[HISS] Cr2TaNbC4 (space group R-3m), (11-20) surface, 4.6 Å film: DOS near EF (about ±0.2 eV) = 0.292 states/eV per atom, DOS spin polarization near EF = 24.99 %, largest local spin magnetic moment μ_spin = 2.667 μ_B
[r2SCAN+SOC] Rh3Si (space group No. 140), (101) surface plane, 4.3 Å film: DOS near EF (about ±0.2 eV) = 1.262 states/eV per atom
[r2SCAN] Cu3Au-type Pd3Pu: DOS near EF (about ±0.2 eV) = 2.611 states/eV per atom, average vF = 1.074 10⁵ m/s
[HSE06] Ir3Zn7 (space group C2/m), (100) surface, 13.3 Å film: DOS near EF (about ±0.2 eV) = 0.235 states/eV per atom
[r2SCAN] WCo (space group R-3m), (11-20) surface, 6.7 Å film: DOS near EF (about ±0.2 eV) = 1.012 states/eV per atom, DOS spin polarization near EF = -14.39 %, largest local spin magnetic moment μ_spin = 1.779 μ_B
[mBEEF] RhBaGe3 (space group No. 107): DOS near EF (about ±0.2 eV) = 0.374 states/eV per atom
[r2SCAN] AlZr6As2 (space group No. 189), (10-10) surface plane, 12.7 Å film: DOS near EF (about ±0.2 eV) = 0.900 states/eV per atom
[HSE06] Cu4Pt5 (space group No. 139), (100) surface plane, 4.0 Å film: DOS near EF (about ±0.2 eV) = 0.746 states/eV per atom
[HSE12s+SOC] CuTaGe (space group No. 62), (001) surface plane, 11.1 Å film: DOS near EF (about ±0.2 eV) = 0.356 states/eV per atom
[LDA] SrMgZn (space group P-6m2), (11-20) surface, 12.0 Å film (remark: doubtful): DOS near EF (about ±0.2 eV) = 0.736 states/eV per atom
[r2SCAN] AlPdZr2 (space group No. 123), (110) surface plane, 4.2 Å film: DOS near EF (about ±0.2 eV) = 1.398 states/eV per atom
[WC] Al2Sc (space group No. 191): DOS near EF (about ±0.2 eV) = 0.394 states/eV per atom, average vF = 5.373 10⁵ m/s
[r2SCAN] Ca2Ni2Zn (space group Immm), (100) surface, 8.2 Å film: DOS near EF (about ±0.2 eV) = 0.551 states/eV per atom
[HSE06] U2N3 (space group P-3m1): DOS near EF (about ±0.2 eV) = 0.279 states/eV per atom, DOS spin polarization near EF = 100 %, largest local spin magnetic moment μ_spin = 1.253 μ_B
[HSE06] Cu3Ag2Pt (space group No. 47), (110) surface plane, 8.8 Å film: DOS near EF (about ±0.2 eV) = 0.272 states/eV per atom
[r2SCAN+SOC] Mo8V3 (space group No. 12), (100) surface plane, 4.7 Å film: DOS near EF (about ±0.2 eV) = 0.958 states/eV per atom
[HSE03+SOC] CuNi2Zr (space group No. 139), (100) surface plane, 7.6 Å film: DOS near EF (about ±0.2 eV) = 0.724 states/eV per atom
[r2SCAN] Ru2BaGe2 (space group No. 70), (100) surface plane, 9.5 Å film: DOS near EF (about ±0.2 eV) = 0.680 states/eV per atom
[r2SCAN] Zr3YC2S2 (space group No. 156), (11-20) surface plane, 8.6 Å film: DOS near EF (about ±0.2 eV) = 0.414 states/eV per atom
[r2SCAN] InPd6La2 (space group No. 164), (10-11) surface plane, 3.9 Å film: DOS near EF (about ±0.2 eV) = 0.509 states/eV per atom
[LDA] dihafnium selenide, (0001) thin film, about 12 Å thick: DOS near EF (about ±0.2 eV) = 1.233 states/eV per atom
[r2SCAN] Ir4Cu (space group I4/m), (101) surface, 6.4 Å film: DOS near EF (about ±0.2 eV) = 1.095 states/eV per atom
[PBEsol] CaTaIr (space group P4/nmm), (101) surface, 11.2 Å film: DOS near EF (about ±0.2 eV) = 0.941 states/eV per atom
[rev-vdW-DF2] CuHf6Te2, (10-10) thin film, about 13 Å thick (on the ordered crystal's own axes): DOS near EF (about ±0.2 eV) = 1.033 states/eV per atom
[PBEsol] Cu2Ni7 (space group No. 162), (11-20) surface plane, 4.3 Å film: DOS near EF (about ±0.2 eV) = 1.697 states/eV per atom, DOS spin polarization near EF = -77.86 %, largest local spin magnetic moment μ_spin = 0.720 μ_B
[r2SCAN] Ga4Cr2Sc (space group No. 139), (101) surface plane, 11.8 Å film (remark: doubtful): DOS near EF (about ±0.2 eV) = 0.434 states/eV per atom, DOS spin polarization near EF = -16.61 %
[PBEsol] Sn3Pt2 (space group No. 167), (10-11) surface plane, 8.3 Å film (remark: doubtful): DOS near EF (about ±0.2 eV) = 0.525 states/eV per atom
[BLYP] Au2NiSc3 (space group No. 164), (10-10) surface plane, 12.1 Å film: DOS near EF (about ±0.2 eV) = 0.809 states/eV per atom
[MGGAC] Al6Cu3Sr2, (10-10) thin film, about 13 Å thick (on the ordered crystal's own axes), with Ag for the outermost Cu (remark: doubtful): DOS near EF (about ±0.2 eV) = 0.337 states/eV per atom
[PBEsol] Pt4Rh4Ru (space group No. 139), (100) surface plane, 4.1 Å film: DOS near EF (about ±0.2 eV) = 2.271 states/eV per atom
[AM05] Pd2Pt2Co (space group No. 139), (110) surface plane, 5.7 Å film: DOS near EF (about ±0.2 eV) = 1.512 states/eV per atom, DOS spin polarization near EF = -29.25 %, largest local spin magnetic moment μ_spin = 2.068 μ_B
[r2SCAN] In2Te, (100) thin film, about 9 Å thick: DOS near EF (about ±0.2 eV) = 0.300 states/eV per atom